DFT results

According to B3LYP-D4/C-PCM with 12 explicit outer waters, the [Ag(C3H2O4)2]³⁻ anion in water (linear, singlet, ligand bound by 2 carboxyl O; ligand, in any protonation state: malonate) has an average bond distance between Ag and the carboxyl O of the ligand of 2.135 Å, a total number of HBs donated to the outer solvating waters of 0.00 and a number of hydrogen bonds accepted from outer-sphere water molecules of 13.